Simulation summary

r2SCAN meta-GGA predicts that Ga on Si's site near the interface of Si3N4 on the polar faces of GaN (0.8 Å into the amorphous Si3N4 from interface 2, the N face, (000-1), of GaN against Si3N4, at a site bonded to 4 N) (remark: one site in one model; shallow levels aren't counted) has a q (E_VBM ≤ E_F ≤ E_CBM, GaN) of -1 e.